Simulation summary

1. initially clean Al(110) with 13.3 F atoms added per nm², recoil ejection of F from the surface, kick along the outward normal to the F atom, which has 1 F-Al bond to the surface and is outermost, 0.90 nm² cell at 0 K, one trajectory after a recoil of 9.392 eV: r2SCAN molecular dynamics perpendicular kinetic energy E⊥ of F at 5.65 fs 8.03 eV, perpendicular kinetic energy E⊥ of F at 11.98 fs 5.90 eV, perpendicular kinetic energy E⊥ of F at 18.04 fs 4.33 eV, perpendicular kinetic energy E⊥ of F at 26.5 fs 3.01 eV, perpendicular kinetic energy E⊥ of F at 36.17 fs 2.29 eV, perpendicular kinetic energy E⊥ of F at 48.54 fs 1.92 eV